Computed values

crystal & case & functional & remark & result \\
\hline
missing O atom with 2 H atoms added, near the boundary of amorphous HfO$_{2}$ on amorphous SiO$_{2}$ & 5.5 angstroms inside the SiO$_{2}$ (amorphous) from interface 1 & HSE & one site in one model; a metastable level; the passivant doesn't stay bonded at the defect; its depth differs with its charge; this method missed its lab check & (+4/+3) charge transition level above the a-HfO$_{2}$ VBM 2.19 eV; (+2/+1) charge transition level above the a-HfO$_{2}$ VBM 4.99 eV \\
Al on Hf's site near the interface of amorphous HfO2 on amorphous Al2O3 & 2.2 Å into the amorphous HfO2 from interface 2, at a site bonded to 6 O & r²SCAN & one site in one model; involves a charge at which the stack's own anions bond to each other; not converged with the cell's size; the same calculation in HSE06 missed its lab check & (+1/-1) charge transition level above the a-HfO$_{2}$ VBM 0.69 eV \\